## amorphous In-Zn oxide (In:Zn = 1:1), O atom (bonded to 3 In and 1 Zn; 3.00 Å from the defect) at an O vacancy (charge +2; the missing O was bonded to 2 In and 2 Zn; nearest metals Zn at 2.1 Å, In at 2.3 Å, Zn at 2.5 Å, In at 3.0 Å and In at 3.6 Å)
HSE06 on r2SCAN geometries results
remark: such values missed their lab check; a learned potential made the glass; includes a lasting rearrangement of the glass; the sign means little, as η is near 1
¹⁷O quadrupole coupling constant (C_Q): 3.63 MHz

## amorphous Ga-Zn-O with Ga:Zn = 1:2, O atom (bonded to 2 Ga and 1 Zn at 1.84 to 1.98 Å), defect-free quenched configuration #5
r2SCAN with semicore states results
remark: such values missed their lab check; a learned potential made the glass
¹⁷O quadrupole coupling constant (C_Q): 5.16 MHz

## amorphous mixed oxide of indium, gallium and zinc in the atomic proportions 2:3:1, O atom (bonded to 1 In and 2 Ga; 3.51 Å from the defect) at an O vacancy (charge +2; the missing O was bonded to 4 In; nearest metals In at 2.2 Å, In at 2.4 Å, In at 2.6 Å, Ga at 2.7 Å and In at 2.8 Å)
DFT (r2SCAN) results
remark: such values missed their lab check; a learned potential made the glass; the sign means little, as η is near 1
¹⁷O quadrupole coupling constant (C_Q): 4.08 MHz
EFG asymmetry parameter η: 0.91

## amorphous mixed oxide of indium, gallium and zinc in the atomic proportions 2:1:1, O atom (bonded to 2 Ga and 1 Zn at 1.83 to 2.05 Å), defect-free quenched configuration #8
LAK on r2SCAN geometries results
remark: such values missed their lab check; a learned potential made the glass
¹⁷O quadrupole coupling constant (C_Q): -4.85 MHz

## amorphous mixed oxide of indium, gallium and zinc in the atomic proportions 2:1:3, O atom (bonded to 2 In, 1 Ga and 1 Zn at 1.89 to 2.25 Å), defect-free quenched configuration #4
r2SCAN with semicore states results
remark: such values missed their lab check; a learned potential made the glass
¹⁷O quadrupole coupling constant (C_Q): -4.10 MHz

## amorphous In-Ga-O with In:Ga = 2:1, O atom (bonded to 4 In; 2.32 Å from the defect) at an O vacancy (charge +2; the missing O was bonded to 4 In; nearest metals In at 2.2 Å, In at 2.4 Å, In at 2.6 Å, In at 2.7 Å and In at 3.5 Å)
HSE06 on r2SCAN geometries results
remark: such values missed their lab check; a learned potential made the glass
¹⁷O quadrupole coupling constant (C_Q): -3.44 MHz

## amorphous In-Zn oxide (In:Zn = 5:1), O atom (bonded to 3 In; 1.57 Å from the defect) at interstitial H (charge +1; as a hydroxyl; nearest metals In at 2.6 Å, In at 2.7 Å, In at 2.8 Å, In at 2.9 Å and In at 3.0 Å)
LAK on r2SCAN geometries results
remark: such values missed their lab check; a learned potential made the glass
¹⁷O quadrupole coupling constant (C_Q): 2.98 MHz

## amorphous mixed oxide of indium, gallium and zinc in the atomic proportions 1:2:1, O atom (bonded to 1 Ga and 2 Zn; 2.96 Å from the defect) at interstitial H (charge +1; as a hydroxyl; nearest metals Ga at 2.4 Å, Ga at 2.5 Å, In at 2.6 Å, Ga at 2.7 Å and In at 3.0 Å)
LAK on r2SCAN geometries results
remark: such values missed their lab check; a learned potential made the glass
¹⁷O quadrupole coupling constant (C_Q): 4.30 MHz

## amorphous In-Ga-Zn oxide (In:Ga:Zn = 3:1:1), O atom (bonded to 3 In and 1 Zn at 1.99 to 2.21 Å), defect-free, quenched sample 7
r2SCAN with semicore states results
remark: such values missed their lab check; a learned potential made the glass
¹⁷O quadrupole coupling constant (C_Q): -1.67 MHz

## amorphous Ga-Zn-O with Ga:Zn = 5:1, O atom (bonded to 4 Ga; 3.58 Å from the defect) at interstitial H (charge -1; as a hydroxyl; nearest metals Ga at 2.4 Å, Ga at 2.5 Å, Ga at 2.8 Å, Ga at 3.0 Å and Ga at 3.2 Å)
LAK on r2SCAN geometries results
remark: such values missed their lab check; a learned potential made the glass; metals trap two of the electrons; includes a lasting rearrangement of the glass
¹⁷O quadrupole coupling constant (C_Q): -1.53 MHz

## amorphous In-Zn-O with In:Zn = 1:5, O atom (bonded to 1 In and 3 Zn; 1.66 Å from the defect) at interstitial H (charge -1; as a hydroxyl; nearest metals Zn at 2.4 Å, Zn at 2.4 Å, Zn at 2.7 Å, Zn at 2.7 Å and Zn at 3.0 Å)
HSE06 on r2SCAN geometries results
remark: such values missed their lab check; a learned potential made the glass; it may ionize in a larger cell; metals trap two of the electrons, and in HSE06 such forms are almost never as stable as charge +1; includes a lasting rearrangement of the glass
¹⁷O quadrupole coupling constant (C_Q): 2.10 MHz

## amorphous In-Ga-O with In:Ga = 1:5, O atom (of a hydroxyl; neighbours Ga at 1.91 Å (which has 4 O), Ga at 1.95 Å (5 O); H at 0.992 Å; 0.99 Å from the defect) at interstitial H (charge +1; as a hydroxyl; nearest metals Ga at 2.3 Å, Ga at 2.5 Å, Ga at 2.6 Å, Ga at 2.7 Å and Ga at 2.9 Å)
DFT (r2SCAN) results
remark: such values missed their lab check; a learned potential made the glass
¹⁷O quadrupole coupling constant (C_Q): 6.34 MHz
EFG asymmetry parameter η: 0.70

## amorphous mixed oxide of indium, gallium and zinc in the atomic proportions 10:1:1, O atom (bonded to 3 In and 1 Ga at 1.85 to 2.31 Å), defect-free quenched configuration #5
LAK on r2SCAN geometries results
remark: such values missed their lab check; a learned potential made the glass
¹⁷O quadrupole coupling constant (C_Q): -2.73 MHz

## amorphous In2O3, O atom (bonded to 4 In; 3.16 Å from the defect) at an O vacancy holding one H (charge +1; as H on metal; the missing O was bonded to 4 In; nearest metals In at 1.9 Å, In at 2.2 Å, In at 2.2 Å, In at 2.7 Å and In at 3.4 Å)
HSE06 on r2SCAN geometries results
remark: such values missed their lab check; a learned potential made the glass
¹⁷O quadrupole coupling constant (C_Q): 2.42 MHz

## amorphous Ga2O3, O atom (bonded to 3 Ga; 2.67 Å from the defect) at an O vacancy holding one H (charge +1; as H on metal; the missing O was bonded to 3 Ga; nearest metals Ga at 1.7 Å, Ga at 2.1 Å, Ga at 2.3 Å, Ga at 3.3 Å and Ga at 3.3 Å)
HSE06 on r2SCAN geometries results
remark: such values missed their lab check; a learned potential made the glass
¹⁷O quadrupole coupling constant (C_Q): 6.73 MHz

## amorphous In-Ga oxide (In:Ga = 1:2), O atom (bonded to 1 In and 3 Ga; 2.87 Å from the defect) at an O vacancy holding one H (charge -1; as H on metal; the missing O was bonded to 1 In and 2 Ga; nearest metals Ga at 1.7 Å, Ga at 1.9 Å, In at 2.2 Å, In at 3.2 Å and Ga at 3.5 Å)
LAK on r2SCAN geometries results
remark: such values missed their lab check; a learned potential made the glass; the structure isn't a minimum in HSE06; metals trap two of the electrons, and in HSE06 such forms are almost never as stable as charge +1
¹⁷O quadrupole coupling constant (C_Q): -1.23 MHz

## amorphous Ga-Zn-O with Ga:Zn = 1:1, O atom (bonded to 1 Ga and 2 Zn at 1.82 to 1.95 Å) (the 3rd highest in coupling of 3 such), defect-free quenched configuration #5
LAK on r2SCAN geometries results
remark: such values missed their lab check; a learned potential made the glass
¹⁷O quadrupole coupling constant (C_Q): 3.64 MHz

## amorphous In-Ga-O with In:Ga = 1:1, O atom (bonded to 1 In and 2 Ga; 2.60 Å from the defect) at interstitial H (charge -1; as H on metal; nearest metals In at 1.8 Å, In at 2.1 Å, In at 3.1 Å, Ga at 3.3 Å and Ga at 3.3 Å)
DFT (r2SCAN) results
remark: such values missed their lab check; a learned potential made the glass; usually not the lowest form at this charge; includes a lasting rearrangement of the glass
¹⁷O quadrupole coupling constant (C_Q): 5.33 MHz
EFG asymmetry parameter η: 0.43

## amorphous mixed oxide of indium, gallium and zinc in the atomic proportions 3:2:1, O atom (neighbours Ga at 1.93 Å (which has 4 O), Ga at 1.99 Å (5 O), Zn at 2.06 Å (4 O), In at 2.29 Å (6 O); 2.32 Å from the defect) at an O vacancy with one H 6.8 Å away (charge +1; as H on metal; the missing O was bonded to 2 In, 1 Ga and 1 Zn; the metals nearest to the vacant site are Zn at 1.9 Å, In at 1.9 Å, Ga at 2.3 Å, In at 2.5 Å and In at 3.4 Å)
DFT (r2SCAN) results
remark: such values missed their lab check; a learned potential made the glass; includes a lasting rearrangement of the glass
¹⁷O quadrupole coupling constant (C_Q): 2.32 MHz
EFG asymmetry parameter η: 0.27

## amorphous mixed oxide of indium, gallium and zinc in the atomic proportions 4:1:1, O atom (bonded to 3 In; 3.14 Å from the defect) at an O vacancy holding two H (charge +2; as one H on metal and a hydroxyl; the missing O was bonded to 4 In; nearest metals In at 2.1 Å, In at 2.3 Å, In at 2.5 Å, In at 2.6 Å and Ga at 3.3 Å)
HSE06 on r2SCAN geometries results
remark: such values missed their lab check; a learned potential made the glass
¹⁷O quadrupole coupling constant (C_Q): 6.40 MHz

## amorphous mixed oxide of indium, gallium and zinc in the atomic proportions 1:3:6, O atom (bonded to 3 Zn; 3.55 Å from the defect) at interstitial H (charge -1; as a hydroxyl; nearest metals Ga at 2.3 Å, Zn at 2.3 Å, Zn at 2.6 Å, Zn at 2.7 Å and Zn at 2.8 Å)
DFT (r2SCAN) results
remark: such values missed their lab check; a learned potential made the glass; metals trap two of the electrons, and in HSE06 such forms are almost never as stable as charge +1; the sign means little, as η is near 1
¹⁷O quadrupole coupling constant (C_Q): -2.88 MHz
EFG asymmetry parameter η: 0.99

## amorphous Ga-Zn-O with Ga:Zn = 2:1, O atom (bonded to 3 Ga at 1.88 to 1.94 Å), defect-free quenched configuration #6
r2SCAN with semicore states results
remark: such values missed their lab check; a learned potential made the glass
¹⁷O quadrupole coupling constant (C_Q): 6.00 MHz

## amorphous In-Ga-Zn oxide (In:Ga:Zn = 1:3:2), O atom (bonded to 1 In and 2 Ga; 2.35 Å from the defect) at an O vacancy (charge +2; the missing O was bonded to 1 In and 2 Ga; nearest metals Ga at 2.4 Å, In at 2.5 Å, Ga at 2.5 Å, Zn at 2.9 Å and Zn at 3.3 Å)
DFT (r2SCAN) results
remark: such values missed their lab check; a learned potential made the glass
¹⁷O quadrupole coupling constant (C_Q): 5.61 MHz
EFG asymmetry parameter η: 0.04

## amorphous In-Ga-O with In:Ga = 3:1, O atom (bonded to 3 In and 1 Ga; 3.52 Å from the defect) at an O vacancy (charge +2; the missing O was bonded to 3 In; nearest metals In at 2.4 Å, In at 2.6 Å, In at 2.8 Å, In at 2.8 Å and Ga at 2.9 Å)
DFT (r2SCAN) results
remark: such values missed their lab check; a learned potential made the glass
¹⁷O quadrupole coupling constant (C_Q): 2.35 MHz
EFG asymmetry parameter η: 0.57

## amorphous InGaZnO4 generated with a cooling rate of 3 K/ps, O atom (bonded to 1 In, 2 Ga and 1 Zn; 2.92 Å from the defect) at an O vacancy (charge +2; the missing O was bonded to 3 Ga; nearest metals Ga at 1.6 Å, Ga at 2.1 Å, Ga at 2.7 Å, Ga at 2.7 Å and In at 3.2 Å)
LAK on r2SCAN geometries results
remark: such values missed their lab check; a learned potential made the glass; includes a lasting rearrangement of the glass
¹⁷O quadrupole coupling constant (C_Q): -2.30 MHz

## amorphous mixed oxide of indium, gallium and zinc in the atomic proportions 2:1:2, O atom (bonded to 2 Ga and 1 Zn; 1.76 Å from the defect) at an O vacancy holding two H (charge +2; as one H on metal and a hydroxyl; the missing O was bonded to 1 In, 1 Ga and 1 Zn; nearest metals Ga at 1.7 Å, In at 2.3 Å, Zn at 2.4 Å, In at 3.3 Å and Zn at 3.4 Å)
HSE06 on r2SCAN geometries results
remark: such values missed their lab check; a learned potential made the glass
¹⁷O quadrupole coupling constant (C_Q): 3.55 MHz

## amorphous In-Zn oxide (In:Zn = 1:3), O atom (bonded to 2 In and 2 Zn; 3.67 Å from the defect) at interstitial H (charge +1; as a hydroxyl; nearest metals Zn at 2.4 Å, Zn at 2.5 Å, In at 2.6 Å, In at 2.7 Å and In at 2.7 Å)
DFT (r2SCAN) results
remark: such values missed their lab check; a learned potential made the glass
¹⁷O quadrupole coupling constant (C_Q): -2.90 MHz
EFG asymmetry parameter η: 0.79

## amorphous mixed oxide of indium, gallium and zinc in the atomic proportions 1:1:2, O atom (bonded to 1 In, 1 Ga and 1 Zn; to 1 In, 1 Ga and 2 Zn without the defect; 1.81 Å from the defect) at interstitial H (charge -1; as a hydroxyl; nearest metals Zn at 2.5 Å, Zn at 2.5 Å, Zn at 2.7 Å, Ga at 2.8 Å and In at 3.1 Å)
HSE06 on r2SCAN geometries results
remark: such values missed their lab check; a learned potential made the glass; it may ionize in a larger cell; metals trap two of the electrons, and in HSE06 such forms are almost never as stable as charge +1; includes a lasting rearrangement of the glass
¹⁷O quadrupole coupling constant (C_Q): 3.93 MHz

## amorphous mixed oxide of indium, gallium and zinc in the atomic proportions 1:4:1, O atom (bonded to 2 Ga and 1 Zn; 3.06 Å from the defect) at an O vacancy (charge +2; the missing O was bonded to 3 Ga; nearest metals Ga at 2.3 Å, Ga at 2.3 Å, Ga at 2.9 Å, Zn at 3.0 Å and Ga at 3.0 Å)
HSE06 on r2SCAN geometries results
remark: such values missed their lab check; a learned potential made the glass; includes a lasting rearrangement of the glass; the sign means little, as η is near 1
¹⁷O quadrupole coupling constant (C_Q): -5.04 MHz

## amorphous Ga-Zn-O with Ga:Zn = 1:5, O atom (bonded to 4 Zn at 1.93 to 2.04 Å), defect-free quenched configuration #5
r2SCAN with semicore states results
remark: such values missed their lab check; a learned potential made the glass
¹⁷O quadrupole coupling constant (C_Q): 1.71 MHz

## amorphous mixed oxide of indium, gallium and zinc in the atomic proportions 5:1:6, O atom (bonded to 2 In and 2 Zn; 2.65 Å from the defect) at an O vacancy with one H 2.7 Å away (charge -1; as H on metal; the missing O was bonded to 1 In and 3 Zn; the metals nearest to the vacant site are Zn at 1.6 Å, Zn at 1.8 Å, In at 2.0 Å, Zn at 2.2 Å and Zn at 3.1 Å)
LAK on r2SCAN geometries results
remark: such values missed their lab check; a learned potential made the glass; it may ionize in a larger cell; metals trap two of the electrons, and in HSE06 such forms are almost never as stable as charge +1
¹⁷O quadrupole coupling constant (C_Q): 1.98 MHz

## amorphous In-Zn-O with In:Zn = 2:1, O atom (bonded to 3 In; to 4 In without the defect; 2.35 Å from the defect) at an O vacancy holding two H (charge 0; as two H on metals; the missing O was bonded to 4 In; nearest metals In at 2.1 Å, In at 2.3 Å, In at 2.4 Å, In at 2.8 Å and Zn at 3.7 Å)
LAK on r2SCAN geometries results
remark: such values missed their lab check; a learned potential made the glass
¹⁷O quadrupole coupling constant (C_Q): 4.88 MHz